At the LAK on r²SCAN geometries level, an O atom (bonded to 3 In; 3.62 Å from the defect) at an O vacancy (charge 0; the missing O was bonded to 4 In; nearest metals In at 1.9 Å, In at 2.3 Å, In at 2.5 Å, In at 2.7 Å and Zn at 3.1 Å) in amorphous In-Zn oxide (In:Zn = 5:1) (remark: such values missed their lab check; a learned potential made the glass; it may ionize in a larger cell) shows a quadrupole coupling C_Q of ¹⁷O of 4.57 MHz. According to transition-state theory on RPBE with r²SCAN+rVV10's prefactor, a Pd adatom on Au(111) (remark: the same calculation in r2SCAN+rVV10 missed its lab check on barriers; only a scale, as the barrier is under 3 kT) has a rate per path of hopping in the easiest direction (250 °C) of 2.2e+11 s⁻¹ and a rate per path of hopping in the easiest direction (400 °C) of 3.8e+11 s⁻¹. At the ωB97M-V/SMD//B3LYP-D4 level, the reaction of the OH⁻ anion with Zr(OH)3–OZr(OH)3 (model compound for ZrO2) that cleaves the Zr–O linkage in water (2 more waters included explicitly, 1 mol dm⁻³ etchant, proceeds by hydrolysis) (remark: this method missed its lab check; the metal has fewer neighbors than in many solids, so may react far more easily than its film; the metal may hold too few waters; ωB97M-V's barriers on metals are below measured ones; forms with a further bridge, which can be much lower, were left out) shows a Gibbs energy barrier at 25 °C (largest rise from the reactants or any minimum reached first) of 47.6 kJ/mol and a log10 of the Eyring rate per bond in s⁻¹ (25 °C, 1 mol/L of etchant) of 4.5. According to RPBE ΔSCF on r²SCAN+rVV10 geometries, a B atom (bonded to 4 H and B; one of 2 alike) of intact adsorbed B2H6 on adsorbate-free cubic-phase TaN(100) with structural distortion (0.65 nm⁻² coverage) (remark: its lab check passed, but had no case like this; the thin slab distorts; the surface is metastable, as it has a lower form; the slab is probably too thin, so it may be 0.4 eV off; at best metastable, as a reacted form is lower) has a core-level B 1s binding energy (from the Fermi level, calibrated to one measured line) of 190.04 eV. At the r2SCAN level, Cd on Zn's site at the intrinsic stacking fault on (111) in ZnS in F-43m (charge 0) (remark: not checked against measurements) shows a segregation energy (on the site nearest the fault plane, negative if bound) of -0.022 eV and a change in the fault energy per 1% of sites (estimated for a dilute random solution) of -0.3 mJ/m². According to PBE0-D3(BJ)/SMD//B3LYP-D4, aqueous-phase Si–Cl bond breaking induced by the OH⁻ ion in Si(SiH3)3–Cl (model cluster for halogen-etched silicon) (direct path (no adduct), 1 extra explicit water, 1 M etchant) (remark: this method missed its lab check; the change with temperature is unreliable; rough, as its top isn't a saddle; with so few waters the barrier may be far off) has a log10 of the Eyring rate per bond in s⁻¹ (80 °C, 1 mol/L of etchant) of 6.7. At the r²SCAN+rVV10 level, RuCp2 adsorbed on bare NiSi(010), in the setting Pnma, whose b is the shortest axis (adsorbed without dissociation, 0.89/nm²) (remark: partly dissociated, with a bond stretched by over 18%; the thin slab distorts; the surface is metastable, as it has a lower form) shows a largest change in C-H bond length on adsorption of 0.066 Å. At the PBEsol level, a 5-atom Mg cluster on bare TaC(100) (unreacted with the surface) (remark: the same calculation in r2SCAN+rVV10 missed its lab check; a larger cell may hold a lower, longer shape) shows an energy of the heaped or upright form less the flat-lying form of 0.61 eV. At the PBEsol level, the band of the scissor of NH2 bonded to Ga and Hf (mixed with the scissor of NH2 bonded to Ga; one mode per cell) at the reacting site after the step N-H* + HfCl4 → N-HfCl3* + HCl on GaN(10-10) surface with each top-layer Ga capped by one NH2 and each top-layer N by one H (cell covering 1.0 square nanometres) (remark: not checked against measurements; the product may have lower forms) shows an infrared intensity (per cell, field normal to the surface) of 2.4 km/mol. According to BEEF-vdW on rescaled rev-vdW-DF2 geometries, the Co/Si-terminated CoSi2(110) surface covered by a layer of F atoms (9.9 F atoms per nm²) (remark: the same calculation in rev-vdW-DF2 missed its lab check on pure metals; the layer reconstructs the surface, and other reconstructions may be lower; metastable, as a structure with a displaced host atom lies lower) has a mean adsorption energy per F atom (F taken from gaseous HF minus ½ H2, negative if exothermic) of -1.04 eV. At the r2SCAN level, a Ga atom (bonded to 4 O; 3.33 Å from the defect) at interstitial H (charge -1; as H on metal; nearest metals Zn at 1.6 Å, Zn at 1.7 Å, Zn at 2.8 Å, Zn at 2.8 Å and Ga at 2.9 Å) in amorphous 1:3:6 indium-gallium-zinc oxide (remark: such values missed their lab check; a learned potential made the glass; usually not the lowest form at this charge; includes a lasting rearrangement of the glass) shows a quadrupole coupling C_Q of ⁷¹Ga of 18.6 MHz and a field-gradient asymmetry η of 0.48. According to rev-vdW-DF2, an ordered monolayer of the alcohol C18H38O (R-OH → RO* + H*, R = octadecyl, H* on a surface anion) on bare tetragonal SrTiO3(001), TiO2-ended (coverage 4.95 molecules nm⁻², 3 per surface cell) (remark: this kind of calculation missed its lab check; such changes were mostly too negative; protons moved, so the layer isn't quite the equation's product) has a change in work function on coating (the step in the vacuum level, with no band bending) of -0.92 eV. At the PBEsol on rescaled r²SCAN geometries level, chlorine trapped by the iridium vacancy in iridium monosilicide (IrSi) in Pnma, #62 (Cl with 4 Si and 1 Ir neighbors, incl. vacancy formation, μ_Cl from HCl with H2 released, μ_Ir from pure Ir) (remark: not checked against measurements) shows a solution energy (without zero-point energy) of 4.01 eV and a solution energy (with zero-point energy from r2SCAN) of 4.01 eV. According to LAK on r²SCAN geometries, a Ga atom (bonded to 4 O; 3.85 Å from the defect) at interstitial H (charge -1; as H on metal; nearest metals Zn at 1.6 Å, Ga at 1.7 Å, Ga at 3.1 Å, Zn at 3.2 Å and Zn at 3.4 Å) in amorphous gallium-zinc oxide (1:5 Ga:Zn) (remark: such values missed their lab check; a learned potential made the glass; usually not the lowest form at this charge) has a quadrupole coupling C_Q of ⁷¹Ga of -12.7 MHz. At the HSE06 on r²SCAN geometries level, substitutional Si on the Al site at the As-core 30° Shockley partial in aluminum arsenide (AlAs) in F-43m, #216 (Burgers vector 1/6⟨112⟩, line along ⟨110⟩, glide plane (111), core structure: glide set, with its core atoms paired along the line, one defect per 16.1 Å of line) (remark: the same calculation in r2SCAN missed its lab check in Si; includes the potential of a charged line, which depends on the cell) shows a binding energy to the dislocation (positive if they attract, Fermi level 0.68 eV above the valence band) of 0.07 eV and a binding energy to the dislocation (positive if they attract, Fermi level 1.34 eV above the valence band) of 0.66 eV. According to harmonic transition-state theory on RPBE//rev-vdW-DF2, the reaction SiH(CH3)3* → Si(CH3)3* + H* on Ir(111) precovered with 1.9 hfac per nm² (1.61 nm² cell, hfac: hexafluoroacetylacetonate) (remark: any barrier to entering the layer is left out; may be too fast, as any rise to the separated fragments isn't counted) has a log10 of the reaction probability per collision from the gas (300 °C, if the layer doesn't block it) of -22.5. At the PBEsol level, C_i at the Al3Sc(111)/w-AlN(000-1) (N-terminated) commensurate interface (A = 1.16 nm² per solute, coincidence lattice of 4:13 surface meshes, azimuthal rotation 13.9°, AlN strained by 3.2% and 3.2%) (remark: the same calculation in r2SCAN missed its lab check; an idealized interface, with no sites tried inside the AlN; the conductor would break within itself first; the fracture surfaces are metastable) shows a Rice-Wang change in the work of separation per solute atom (negative if embrittling) (solute on the Al3Sc fracture surface) of 0.31 eV. According to HSE06, a Si interstitial defect in luzonite Ga0.75Al0.25As in P-43m, #215 (ordered phase of the alloy) (remark: a charge may not be stable; a lower state may be missing; this method missed its lab check) has a transition level above valence band (0/-2) of 1.62 eV and a transition level below conduction band (0/-2) of 0.05 eV. At the r2SCAN level, a Gd substitutional on Y in Al3 N4 Y1 in Cm, #8 (ordered phase of the alloy) shows a Bader charge of the Gd atom (defect charge 0) of 1.82 e. According to PBEsol + harmonic transition-state theory on rescaled r²SCAN geometries and vibrations, O_i migration in tantalum hemicarbide (Ta2C) in P-3m1, #164 (transport along [001], the axis of lowest mobility) (remark: not checked against measurements; one saddle of the network is mostly a move of host atoms, with an assumed prefactor) has a log10 of the diffusivity in m²/s (100 °C) of -65.7, a log10 of the diffusivity in m²/s (400 °C) of -38.7, a log10 of the diffusivity in m²/s (800 °C) of -26.2, an activation energy of diffusion (Arrhenius slope at 400 °C) of 4.49 eV and a log10 of the diffusion prefactor D0 in m²/s (400 °C) of -5.1. At the binary-encounter-Bethe (BEB) theory on G0W0 levels//ωB97X-D3(BJ) level, gaseous ZnEt2 (name: diethylzinc (DEZ)) (remark: not checked against measurements) shows an electron energy at the peak of the ionization cross section of 76 eV. At the PBE0-D3(BJ)/SMD//B3LYP-D4 level, the solution reaction H2O2 + Ti(OH)3(OTiF2(OH)) → TiF2(OH)(OOH) + Ti(OH)4 (solvent: water) (solutes in molecular (undissociated) form, 1 M in pure water, implicit solvation only) (remark: checked against only a few measurements) shows a Gibbs energy of reaction at 25 °C of 13.9 kJ/mol. According to r2SCAN, the Be–F complex (Be_Ga–F_O) in β-gallia in C2/m, #12 (charge +1, at a 4-fold site of Ga and a 3-fold site of O, C1 symmetry, atom: the defect's F, with 1 Be, 2 Ga and 1 O as neighbours) (remark: a nearby empty level may soften the modes too much) has a single-atom (Einstein) wavenumber (stiffest axis, with all other atoms held) of 272 cm-1, a single-atom (Einstein) wavenumber (middle axis, with all other atoms held) of 254 cm-1 and a single-atom (Einstein) wavenumber (softest axis, with all other atoms held) of 246 cm-1. According to BEEF-vdW on rev-vdW-DF2 geometries, an ordered monolayer of the phosphonic acid C8H19O3P (R-PO(OH)2 → RPO3* + H2, R = octyl) on bare Pt(111) (3.75 molecules per nm², 1 per cell) (remark: this kind of calculation missed its lab check; such changes were mostly too negative) has a change in work function on coating of -1.21 eV. At the RPBE on r²SCAN geometries level, an B atom inserted into amorphous Ti38B25N37 (initially placed in the largest voids and relaxed, averaged over sites) (remark: not checked against measurements; a learned potential made the glass) shows a solution energy (against bulk B) of 0.40 eV. At the transition-state theory on r²SCAN+rVV10 level, a single Pd adatom at an A step (with a square microfacet) of Ag(111) (remark: this method missed its lab check on barriers; the prefactor is assumed, and may be tenfold off) shows a rate per path of descending the step by exchange (25 °C) of 3.1e+09 s⁻¹, a rate per path of descending the step by exchange (100 °C) of 1.1e+10 s⁻¹ and a rate per path of descending the step by exchange (250 °C) of 4.9e+10 s⁻¹. According to r2SCAN, an O atom (bonded to 4 In; 2.61 Å from the defect) at two interstitial H from a split H2 (charge 0; as one H on metal and a hydroxyl; the metals nearest to either H are In at 1.8 Å, Ga at 2.6 Å, In at 2.7 Å, In at 2.7 Å and In at 2.8 Å) in amorphous indium-gallium oxide (2:1 In:Ga) (remark: such values missed their lab check; a learned potential made the glass; the sign means little, as η is near 1) has a quadrupole coupling C_Q of ¹⁷O of -2.93 MHz and a field-gradient asymmetry η of 0.97. At the r²SCAN with HSE06 band edges level, a W substitutional on In in ordered In0.5Al0.5P in P-4m2, #115 (under the most favourable growth conditions for the dopant, Δμ_W = -0.09 eV and Δμ_In = 0 eV relative to the elemental phases) (remark: not checked against measurements) shows a formation energy with Fermi level at valence band top (charge +2) of 1.49 eV, a formation energy with Fermi level at valence band top (charge +1) of 1.69 eV, a formation energy with Fermi level at valence band top (charge 0) of 3.10 eV, a formation energy with Fermi level at valence band top (charge -1) of 4.98 eV, a formation energy with Fermi level at valence band top (charge -2) of 7.60 eV and a formation energy with Fermi level in mid gap of 2.83 eV. According to r²SCAN+rVV10, the etch step F2(g) → 2 F (together on its neighbour Si), with the surface's Ge-Si and Si-H parted, and Ge-H formed (the first reaction of F2 near the Ge-Si dimer bond of (*Si)2(*SiH)GeH) on Si0.5Ge0.5(100)-(2×1), with one H on each dimer atom (one Ge at the site coordinated before the step to H at 1.54 Å and Si at 2.40, 2.41 and 2.44 Å, 1.22 nm² simulation cell) (remark: not checked against measurements; one random arrangement of the alloy; other bonds change too) has a reaction energy (from the separated reactants to the product) of -7.53 eV. At the ωB97M-V/SMD//B3LYP-D4 level, the aqueous cleavage of the Ge-Ge bond of GeH(GeH3)2-GeH3 (a cluster model of germanium) by NH2O⁻ (3 further explicit waters, etchant at 1 mol/L, direct path with no adduct) (remark: this method missed its lab check; no saddle was found, so a constrained structure stands in for it) shows an electronic energy of the first transition state relative to the separated reactants (Ge-O forms and Ge-Ge breaks) of 30.5 kJ/mol. According to r²SCAN+rVV10, an O interstitial defect in As1 Ge1 Se1 in Pnna, #52 (remark: the guest may have taken a host atom's site) has a Bader charge of the O atom (defect charge +2) of -1.22 e. At the r²SCAN on r²SCAN+rVV10 geometries level, a C atom (bonded to N and 3 C; one of 2 alike) of intact adsorbed Mo(NtBu)2(NMe2)2 on bare Mo(110) surface (0.65 nm⁻² coverage) (remark: at best metastable, as a reacted form is lower) shows a Bader charge of C (ground state) of 0.42 e, a Bader charge of C (with the core hole, counting its charge) of -0.66 e and an adsorbate's gain of Bader electrons with the core hole (which overstates the charge transfer) of 0.67.